HSE06 run on Sr2ZrTiO6 [C2/m], neutral Ti_Sr, 30-atom host supercell, chemical potentials taken from the elemental phases (remark: doubtful: it includes the strain energy of another functional's geometry) finished: formation energy = 2.91 eV